- W(110) with adsorbed CHCHCHCHC: rev-vdW-DF2 nearest-neighbour C_ads–W_surf distance 2.04 Å, nearest-neighbour H_ads–W_surf distance 2.04 Å, r_max(C–C), adsorbate-internal bonds 1.44 Å, longest C–H bond in the adsorbed species 1.16 Å